DFT results

Within WC, Al2 Ru3 Ti1 (P-3m1, no. 164) (remark: doubtful: it includes the strain energy of another functional's geometry) is found to have a mixing energy relative to RuAl and RuTi in the Pm-3m structure of -54.36 meV per atom.